A neutral Zn vacancy (6-fold site) in MgZn2WO6 in R3 (40-atom cell) was studied in r2SCAN meta-GGA, where its computed width of the largest electronic gap close to E_F equals 3.067 eV and its computed occupied-unoccupied gap equals 0.024 eV.
Within GGA-PBEsol, a (11-20)-oriented slab of KBaBi (thickness ≈ 12 Å) is found to have a cell length a of 7.415 Å, a b-axis length of 10.49 Å, an average distance from each atom to its closest neighbor of 3.523 Å and a thickness between the outermost atoms of 9.428 Å.
Within r2SCAN+rVV10, V4FeGe3 in I4/mcm, tetragonal is found to have a volume per atom of 13.3 Å^3/atom.
Hf7ZrFe2Ni2As4 in Cm, monoclinic was studied in r2SCAN meta-GGA, where its mean Zr–neighbor distance (7 nearest neighbors) equals 2.799 Å and its mean Hf–neighbor distance (7 nearest neighbors) equals 2.773 Å.